Ga2Se2Te2Zn (P1, triclinic)
functional: r²SCAN+rVV10 and r²SCAN
Fröhlich electron-phonon coupling parameter for holes: 0.582
binding energy of the hole polaron: 16 meV
average ħω_LO: 27 meV

S3SeSn2 (P-1, triclinic)
functional: r²SCAN+rVV10 and r²SCAN
Fröhlich electron-phonon coupling parameter for holes: 1.78
binding energy of the hole polaron: 61 meV
m_pol (holes): 2.4 m_e
average ħω_LO: 34 meV

α-B
functional: r2SCAN meta-GGA
Fröhlich electron-phonon coupling parameter for holes: 0.012
binding energy of the hole polaron: 1.1 meV
m_pol (holes): 0.28 m_e
average ħω_LO: 95 meV

Ag2BaHfS4 (I222, orthorhombic)
functional: r²SCAN+rVV10 and r²SCAN
Fröhlich electron-phonon coupling parameter for holes: 1.39
binding energy of the hole polaron: 31 meV
m_pol (holes): 0.54 m_e
average ħω_LO: 22 meV